{"formula": "Ni4CuIn", "sg": "F-43m", "xc": "vdW-DF3-opt1", "remark": "not the ground state; doubtful", "density of states within about 0.4 eV of the Fermi level [states/eV per atom]": 0.977}
{"formula": "Ca6SnO8", "sg": "Fm-3m", "case": "bismuth dopant on a tin site, 1 of 4 replaced", "xc": "DFT (LDA)", "remark": "doubtful: it includes the strain energy of another functional's geometry", "substitution energy [eV]": 2.87}
{"formula": "Ba3Ti2SnO9", "sg": "Cmm2", "case": "neutral tin-on-titanium antisite, 30-atom simulation cell, with respect to the elemental phases", "xc": "DFT (PBEsol)", "formation energy [eV]": 4.67}
{"formula": "Sn3ZnO4", "sg": "Amm2", "case": "sheet, 3 layers", "xc": "HSE06+D3", "calculated smallest direct gap [eV]": 2.087}
{"formula": "YSeF", "sg": "P4/nmm", "case": "neutral fluorine vacancy defect, 24-atom simulation cell", "xc": "DFT (PBEsol)", "remark": "doubtful: the moment doesn't fit the electron count, so bands are partly filled on this k-mesh", "net spin moment of the cell [μB]": 0.778, "largest spin moment on one atom [μB]": 0.046}
{"formula": "Ge8Si5C3", "sg": "Cm", "case": "neutral silicon vacancy defect (site 5 of 5), 48-atom simulation cell, with respect to the elemental phases", "xc": "hybrid DFT (HSE06)", "remark": "doubtful: it includes the strain energy of another functional's geometry", "formation energy [eV]": 3.10}
{"formula": "Ti2Pt2Cu2InAl", "sg": "P-4m2", "case": "neutral titanium-on-aluminum antisite, 32-atom simulation cell", "xc": "DFT (LDA)", "density of states within about 0.4 eV of the Fermi level [states/eV per atom]": 0.488}
{"formula": "Ti3Ni2", "sg": "P4/mmm", "xc": "DFT (PBEsol)", "lowest optical phonon at the zone centre (negative if imaginary) [cm⁻¹]": 60.96}